ZnTe (F-43m) with Ga on 6.25% of the Zn sites (1.1×10²¹ cm⁻³), periodic array of neutral dopants, at the undoped r2SCAN+rVV10 lattice, site symmetry -43m
functional: DFT (r2SCAN)
remark: not checked against measurements
mean nearest-neighbour distance of gallium: 2.758 Å
Ga displacement from the substitutional site: 0.00 Å
total spin moment per impurity: 0.92 μB
average bond length of the replaced host atom before doping: 2.633 Å

amorphous GaZnO_x (Ga/Zn = 5/1), O atom (neighbours Ga at 1.84 Å (which has 5 O), Ga at 1.85 Å (4 O), Ga at 1.94 Å (5 O), Ga at 2.30 Å (5 O)), quenched, defect-free, sample ID 2, 1 eV broadening applied, energy calibrant: measured ZnO peak
functional: r2SCAN with half a core hole
remark: not checked against measurements; a learned potential made the glass
peak absorption cross section at the oxygen K edge (1st peak out of 4): 1.05 Mb
oxygen K-edge photoabsorption cross section at peak 2 of 4: 1.18 Mb
O K-edge absorption cross section at the 3rd of 4 peaks: 0.87 Mb
oxygen K-edge X-ray absorption cross section at peak 4 of 4: 0.57 Mb

IrAl [Pm-3m], Nb migration by the vacancy mechanism, on Ir's site, paired with a vacancy of Ir
functional: PBEsol on r2SCAN geometries
transition-state niobium magnetic moment: 0 μB

alpha-Sb₂Te₃, K incorporated on the Sb sublattice, growth conditions chosen to minimise the dopant's formation energy, chemical potentials of -2.08 eV (K) and -0.27 eV (Sb) referenced to the elements
functional: r2SCAN+rVV10 with HSE06 band edges
remark: an unsure finite-size correction; not checked against measurements
E_form at the VBM (q = -2): 0.66 eV
E_form (EF at midgap): 0.23 eV

beta-Si3N4 [P63/m], Mg on Si's site next to Si on N's site, charge -2, spin 1/2, on the N site with 3 Si at a mean 1.74 Å, about Cs symmetry, nucleus: Si with 2 Si at 2.21 Å and 1 Mg at 2.46 Å, part of the defect and with the most spin
functional: PBEsol on HSE06 geometries
local spin population from Voronoi analysis: 0.432 electrons

product complex of the gas-phase protolysis TaCp(CO)4 + N2H4 → Ta(NH2NH)(CO)4 + CpH, singlet spin state
functional: ωB97X-D3(BJ)
H–C distance (bond formed in the reaction): 1.10 Å
Mayer bond order (MBO) of the H–C bond created during the reaction: 0.91

amorphous In-Ga-Zn-O (In:Ga:Zn = 1:4:1), O atom (bonded to 2 Ga and 1 Zn; 3.05 Å from the defect) at an O vacancy holding one H (charge -1; as H on metal; the missing O was bonded to 1 In, 2 Ga and 1 Zn; nearest metals Zn at 2.1 Å, In at 2.2 Å, Ga at 2.2 Å, Ga at 2.8 Å and Zn at 3.1 Å)
functional: DFT (r2SCAN)
remark: not checked against measurements; a learned potential made the glass; it may ionize in a larger cell; metals trap two of the electrons, and in HSE06 such forms are almost never as stable as charge +1; without the cell's charged background, about 0.2 eV higher per unit of positive charge; with the core hole its sign may differ
O 1s BE shift (initial state only) vs. mean O BE of the defect-free film: -0.27 eV
initial-state oxygen 1s core-electron binding energy minus that of the same atom without the defect: 0.14 eV

reaction Ir(MeCp)(chd)* → Ir(cyclo[CH2CHCHCHCHCH])(MeCp)* + H* on Ir(211) precovered with 7.7 NH per nm², 1.82 nm² cell, chd: 1,3-cyclohexadiene
functional: r2SCAN+rVV10//rev-vdW-DF2
remark: the same calculation in rev-vdW-DF2 missed its lab check on clean surfaces' barriers; the barrier may be far too high, as the path may not begin at the reactant's lowest pose; the barrier may be too low, as DFT didn't follow the whole path; DFT didn't follow the whole path
energy of the activated complex relative to the reactant in the gas phase: -0.55 eV

iridium incorporated at one Si lattice site 4.5 Å beneath the IrSi(011) surface (Si-terminated), cell edges b₀ < a₀ < c₀
functional: rev-vdW-DF2
remark: a whole plane shifted sideways, so it may depend on the slab's size
height h of Ir above the top atoms of the bare surface: -4.44 Å
off-centre displacement of the iridium atom: 0.55 Å
d(Ir–nearest Ir): 2.50 Å
nearest-neighbor Ir–Si distance: 2.71 Å
net charge on iridium (Bader partitioning): -0.09 e
maximum relaxation distance of any host atom: 0.69 Å

Ru(CO)₄ adsorbate on the aluminum-terminated (100) face of RuAl already covered by 14.9 additional aluminum atoms per square nanometer, slab area 1.07 × 10⁻¹⁴ cm² per cell
functional: r2SCAN+rVV10//rev-vdW-DF2
remark: the same calculation in rev-vdW-DF2 missed its lab check on clean surfaces; the layer is metastable
E_ads (negative if bound): -3.83 eV

diffusion of the interstitial O along the coincidence interface of Al3Sc(111) with N-terminated WC-type TaN(0001), coincidence-site match of 1:4 surface cells, θ = 0°, TaN strain -1.6%, -1.6%
functional: DFT (r2SCAN)
remark: this method missed its lab check; an idealized interface
migration barrier Em, [101̄] direction: 1.34 eV
migration barrier Em, [1̄21̄] direction: 1.34 eV
excess migration barrier over bulk for the easiest direction: 0.75 eV
migration barrier in the easiest direction minus the bulk's, plus the segregation energy: -0.44 eV

clean monoclinic HfO₂(001) slab, F atom (in C5HF6O2; bonded to C, and to Hf of the surface) of reacted hexafluoroacetylacetone (enol) (split into C5HF6O2 (on Hf and O) and H (on O)), at a coverage of 0.95/nm²
functional: PBEsol ΔSCF on r2SCAN+rVV10 geometries
remark: its lab check passed, but had no case like this; the surface is metastable, as it has a lower form; other products may be lower
binding energy Eb of the fluorine 1s level with respect to the vacuum level of the surface without adsorbates (calibrated to one measured line): 693.16 eV

ZB GaAs, Be incorporated on the Ga sublattice neighboring Se incorporated on the As sublattice, ground-state configuration in each charge state
functional: DD-r2SCAN
P_min (q = 0), lowest principal value of the elastic dipole tensor Pij (P > 0 for expansion): -4.7 eV
intermediate principal elastic dipole component, charge 0 (sign convention: positive = expansive): -4.7 eV
largest principal value of the elastic dipole tensor in charge state 0 (positive for lattice expansion): -4.4 eV

vapor-phase ligand metathesis of Sc(CH₃)₂Cl with Al(CH₃)₃ giving Sc(CH₃)₃ and Al(CH₃)₂Cl
functional: CCSD(T)//ωB97X-D3(BJ)
remark: not checked against measurements
reaction enthalpy ΔHr (298 K): 65.7 kJ/mol

SiH₂CH₃ on Ni/Si-terminated NiSi(111) with 2.6 preadsorbed PF₃ per nm², slab area 1.16 × 10⁻¹⁴ cm² per cell
functional: optB88-vdW//rev-vdW-DF2
remark: the same calculation in rev-vdW-DF2 missed its lab check on clean surfaces; the layer rearranges into a higher form than its reference, and a lower one may exist
formation energy E_f with respect to gaseous CH₄, SiH₄ and H₂: -0.52 eV
ΔΔE_ads vs. clean surface (positive = weaker binding): 0.23 eV

In_Ni in a-Ni₆₀Nb₄₀, averaged over sites
functional: DFT (r2SCAN)
remark: not checked against measurements; a learned potential made the glass; only 1 site gave a value; sites were chosen for an easy hop of the host's atom
binding energy to a neighboring Ni vacancy (positive = attractive): 0.20 eV
migration energy for exchange with a neighbouring Ni vacancy: 0.11 eV

N-on-O substitution near the SiO₂/polar GaN interfaces, 0.7 Å into amorphous SiO₂ from interface 1 (Ga face, (0001), of GaN), site bonded to 2 Ga + 1 Si
functional: hybrid DFT (HSE06)
remark: one site in one model; this method missed its lab check
energy of the +1/0 transition level relative to the valence-band edge of GaN: 0.80 eV
depth of the (+1/0) level below the GaN conduction band minimum: 2.41 eV
(+1/0) charge transition level above the a-SiO₂ VBM: 1.84 eV
EC − Et (+1/0, a-SiO₂): 5.63 eV
energy of the 0/-1 transition level relative to the valence-band edge of GaN: 1.94 eV
depth of the (0/-1) level below the GaN conduction band minimum: 1.27 eV

sphalerite ZnSe, In incorporated on the Zn sublattice neighboring a vacant Se site, ground-state configuration in each charge state
functional: hybrid DFT (HSE06)
remark: not checked against measurements
V_rel (q = -1, EF = VBM): -14.1 Å³
charge-state -1 relaxation volume, Fermi level pinned to the conduction band edge: -25.7 Å³
lowest (most negative or least positive) strain derivative of the formation energy among defect orientations, (001) biaxial tension, charge state -1, Fermi level at the valence band maximum: -3 meV/%
upper bound over defect orientations of the formation energy change per unit tensile biaxial strain in the (001) plane, charge -1, Fermi level at VBM: 147 meV/%
strain derivative of the defect formation energy for uniaxial stress along [110] (tensile strain positive), charge state -1, EF at the VBM, minimum over defect orientations: -9 meV/%
maximum strain derivative of the defect formation energy over orientations, uniaxial tension along [110], charge state -1, Fermi level at the VBM: 79 meV/%

bixbyite Y₂O₃, Co incorporated on the Y sublattice, charge -2, spin 1, on the Y site with 6 O at a mean 2.28 Å, about C1 symmetry, nucleus: Co with 3 O at 2.01 to 2.09 Å, part of the defect and with the most spin
functional: DD-PBE0 on HSE06 geometries
local spin population from Voronoi analysis: 2.137 electrons

monoclinic InGaZnO₄ [P2/m, #10], Ga on the Zn site neighboring W incorporated on the In sublattice, cation-ordered structure, In site coordinated by 6 O, average distance 2.19 Å, total magnetic moment 1 μB for q = +3 and 2 μB for q = +2
functional: HISS
remark: the pair isn't bound at some charges; the carrier changes its orbital on the way; from an extrapolated curve; such barriers missed their lab check, and real ones can be far lower
classical barrier for electron capture at charge state +3 (configuration-coordinate diagram): 0.01 eV
hole capture barrier Eb (classical, CCD, initial charge state q = +2): 0.78 eV

clean Mo(110) surface, Cl atom (bonded to 3 Mo of the surface; one of 3 alike) of reacted SiMeCl3 (split into CH3Si (on Mo) and 3 × Cl (on Mo)), at a coverage of 0.89/nm²
functional: r2SCAN ΔSCF on r2SCAN+rVV10 geometries
remark: not checked against measurements; other products may be lower
core-level Cl 2p3/2 binding-energy shift (relative to Cl bonded to Si in gaseous SiMeCl3, after adding the adsorbate-free surface's work function): -2.17 eV
initial-state part of the Cl 2p3/2 shift (relative to Cl bonded to Si in gaseous SiMeCl3, after adding the adsorbate-free surface's work function): 1.09 eV
final-state (screening) part of the Cl 2p3/2 shift (relative to Cl bonded to Si in gaseous SiMeCl3, after adding the adsorbate-free surface's work function): -3.26 eV

Si₀.₅Ge₀.₅(100)-(2×1) slab whose dimer atoms each carry one H, reaction Si-H* + Ti(NMe2)4 → Si-Ti(NMe2)3* + HNMe2 (ligand exchange on a hydrogen-ended surface), slab model with a 1.22 nm² lateral cell
functional: rev-vdW-DF2//r2SCAN+rVV10
remark: not checked against measurements; a lower path may exist; one random arrangement of the alloy; the saddle covers only part of the step
barrier height referenced to the adsorbed state: 0.53 eV
saddle-point energy relative to the separated reactants: -0.05 eV
reverse barrier from the adsorbed products: 0.13 eV
energetic span δE, max(Ej − Ei) with state j after state i, desorption included: 0.53 eV

cubic AlAs [F4̄3m, #216], primary knock-on arsenic atom, 144-atom simulation box at 0 K, 4 bonded Al neighbours, impulse along [0.75 0.4 1] at 54° to the direction towards one of them, As atom 3.8 Å forward along the recoil axis and 1.4 Å off it
functional: r2SCAN molecular dynamics
maximum kinetic energy of any atom other than the PKA at a recoil energy of 17.2 eV: 2.0 eV

substitutional lead impurity at the Σ5 (210)[001] symmetric tilt grain boundary in face-centered cubic aluminum, areal density of 1 Pb per 0.18 nm² of interface, extension normal to the interface at 0 K, in-plane cell vectors frozen, 32-site bicrystal, minimum width 4.0 Å, interfaces 15 Å apart, strain relative to the Pb-free bicrystal length, tensile stress positive
functional: DFT-PBEsol
remark: not fully relaxed
normal stress under 24% tensile strain: 4.3 GPa
normal stress under 27% tensile strain: 4.3 GPa